Simulation summary

formula; space group; theory; formation energy [eV per atom]
NbO8Sc2V; Amm2; PBEsol; -3.0